Calculated properties

Crystal, Symmetry, Case, Method, Remark, Result
CoNiGeSi3, R3m, "+1.6% uniaxial strain along [0001], other dimensions held", r²SCAN, -, "near-Fermi-level density of states (DOS, window half-width ≈ 0.2 eV) 0.201 states/eV per atom; strain energy 2.718 meV per atom; uniaxial stress (+ tensile, − compressive) 4.059 GPa"
Hf4AuC2As, P-6m2, -, HSE, -, theoretical bandgap energy 0.00 eV
ordered W0.5Mo0.5Ru2Cu, Amm2, -, GGA-PBEsol, -, enthalpy of formation 0.09 eV per atom
TaRuPtPd, Pmmm, -, HSE, "doubtful: differences from other cells or methods may come from unequal k-meshes, smearings or other settings", lowest Γ-point phonon frequency excluding acoustic modes (imaginary reported as negative) 94.21 1/cm
Ag5AuIn2, I4/mmm, -, r²SCAN, -, theoretical bandgap energy 0.00 eV
sanmartinite (zinc tungstate), -, uniaxial [010] strain of -2%, MACE-MPA-0+D3(BJ) (machine-learned potential), -, lowest Γ-point phonon frequency excluding acoustic modes (imaginary reported as negative) 98.54 1/cm
CuGaSTe, I2_12_12_1, -, r²SCAN, -, theoretical bandgap energy 0.68 eV
AgAlSiS4, I-4, -, MACE-MPA-0 (machine-learned potential), -, C44 22.29 GPa; Poisson's ratio (Hill) 0.310; isotropic aggregate V_P 4.573 km/s; isotropic aggregate V_S 2.400 km/s; elastic Debye temperature θ_D 283.3 K
Pt2CdAl, P4/mmm, on the lattice of Pt2CdZn, r²SCAN+D3(BJ)-ATM+SOC, -, "near-Fermi-level density of states (DOS, window half-width ≈ 0.2 eV) 0.293 states/eV per atom; mean Fermi velocity ⟨v_F⟩ 7.105 10⁵ m/s"
Zr2CO, R-3m, uniaxial [0001] strain of +1%, SevenNet-0 (machine-learned potential), -, average volume per atom 12.8 A^3/atom
K2Te5, C2/m, -, vdW-DF3-opt2, -, enthalpy of formation -0.54 eV per atom
Sn2TaNbO7, Cm, +1% uniaxial strain along [001], GGA-PBEsol, without LO-TO splitting, highest-frequency Γ mode without LO–TO splitting 813 1/cm
AlB2PAs2, Imm2, at 5 GPa, HSE, -, theoretical bandgap energy 1.25 eV
AgBrCl, P21/m, +1% uniaxial strain along [010], HSE06+D3(BJ), -, "near-Fermi-level density of states (DOS, window half-width ≈ 0.2 eV) 0.539 states/eV per atom; strain energy 0.379 meV per atom; uniaxial stress (+ tensile, − compressive) 0.416 GPa"
ZrMo2Se8, C2/m, -, r²SCAN+D3(BJ), -, average volume per atom 25.4 A^3/atom
LaAuO2, R-3m, -, GGA-PBEsol, -, theoretical direct band gap 2.495 eV
PtAg3, C2/m, -, HSE, -, enthalpy of formation -0.03 eV per atom
Hf2TiMnAl3, P6mm, uniaxial [11-20] strain of +1%, MACE-MPA-0 (machine-learned potential), without LO-TO splitting, highest-frequency Γ mode without LO–TO splitting 377 1/cm
AgCdAlS3, Cm, -, GGA-PBEsol, -, bulk modulus B_0 68 GPa
GdSnO, P4/nmm, -, r²SCAN, -, average volume per atom 20.9 A^3/atom
Si2CN4, Aea2, "ε_biax = +1% in the (001) plane, all other strains zero", EV93, -, ⟨ε_∞⟩ 3.409; directionally averaged long-wavelength refractive index 1.846
Sc2ZrIn, P4/mmm, -1% biaxial strain parallel to (001), r²SCAN, -, perpendicular strain ε_⊥ along the (001) normal 1.487 %
Ta3W2V, P4/mmm, -, SG4, -, lowest Γ-point phonon frequency excluding acoustic modes (imaginary reported as negative) 67.56 1/cm
NiPtBi2, P-3m1, -, SevenNet-0 (machine-learned potential), -, C44 29.56 GPa; Poisson's ratio (Hill) 0.401; isotropic aggregate V_P 3.265 km/s; isotropic aggregate V_S 1.329 km/s; elastic Debye temperature θ_D 160.6 K
SrCu2O3, Pmmn, -, GGA-PBEsol, -, "near-Fermi-level density of states (DOS, window half-width ≈ 0.4 eV) 0.301 states/eV per atom"
ZrSiC2, P3m1, -, PET-OMAD-S (machine-learned potential), -, enthalpy of formation 0.01 eV per atom
GaSiSb, P-3m1, -, SevenNet-l3i5 (machine-learned potential), -, bulk modulus B_0 51 GPa
Na2BaS2, P-3m1, -, DFT-LDA, -, average volume per atom 25.4 A^3/atom
ordered Ba0.5Ca0.5ZnAg, P-3m1, -, PET-OMAD-S (machine-learned potential), -, Voigt–Reuss–Hill shear modulus 14.09 GPa; Hill Young's modulus E_H 37.88 GPa; C11 72.66 GPa; C12 35.79 GPa; C13 32.64 GPa; C33 40.12 GPa
ordered Sn0.4Ge0.2Si0.4, R-3m, -1.6% biaxial strain parallel to (0001), r²SCAN, -, lowest Γ-point phonon frequency excluding acoustic modes (imaginary reported as negative) 33.07 1/cm
ordered FrNaTe0.75Se0.25, I4mm, uniaxial [110] strain of +1%, GGA-PBEsol, -, lowest Γ-point phonon frequency excluding acoustic modes (imaginary reported as negative) 27.73 1/cm
Rh4As4SeS3, R3, -, HSE, -, D_calc 7.489 g cm⁻³; average nearest-neighbor distance 2.348 angstrom; lattice parameter along the a axis 8.248 angstrom; lattice constant c 10.01 angstrom; mean S–neighbor distance (4 nearest neighbors) 2.386 angstrom; mean Se–neighbor distance (4 nearest neighbors) 2.432 angstrom